Simulation summary

r²SCAN+SOC run on orthorhombic LaLuO3, +2% (001) biaxial strain finished: computed band gap = 4.53 eV; vs expt.: unstrained LaLuO3 (perovskite, Pnma): optical gap = 5.6 eV
HSE06 hybrid DFT run on ordered Mg0.5Cd0.5Se [R3m, no. 160] finished: computed band gap = 2.29 eV
vdW-DF-cx run on CaO2 [Pna2_1, no. 33], -1% (001) biaxial strain finished: computed band gap = 3.48 eV
MS-B86bl run on BaAuGe3 [I4mm, no. 107], with the lattice vectors of BaIrGe3 finished: computed band gap = 0.00 eV
HSE06 hybrid DFT run on MoCo6Ga [P4/mmm, no. 123] finished: computed band gap = 0.00 eV
HSE06 hybrid DFT run on chalcopyrite AgInTe2, under uniaxial strain of +2.25% in the [110] direction, other dimensions fixed finished: computed band gap = 0.93 eV; vs expt.: unstrained AgInTe2 (I-42d): band gap = 1.0 eV
HISS run on In6AlAs6Sb [R3m, no. 160] finished: computed band gap = 0.16 eV
HSE06 hybrid DFT run on Ag2Ga2GeO6 [C2/m, no. 12], at 9 GPa finished: computed band gap = 2.63 eV
MS1 run on HP1-SiS2 finished: computed band gap = 3.82 eV
HSE06+D3(BJ) run on As2OSeS [P1] finished: computed band gap = 1.27 eV
DFT (PBEsol) run on Mg4GeSe5 [I4/m, no. 87], +1.5% (001) biaxial strain finished: computed band gap = 0.93 eV
r2SCAN meta-GGA run on HfZr2Al [I4/mmm] finished: computed band gap = 0.00 eV
HSE06 hybrid DFT run on Ga5PBi3Sb [R3m, no. 160] finished: computed band gap = 0.00 eV
DFT (PBEsol) run on LaMnCoGe2 [I-4m2] finished: computed band gap = 0.00 eV
r2SCAN meta-GGA run on Ca3SeC3 [P-6m2], -1% biaxial strain in the (0001) plane finished: computed band gap = 1.43 eV
r²SCAN+D3(BJ)-ATM run on BiGaO3 [Cm, no. 8], at 9 GPa finished: computed band gap = 2.43 eV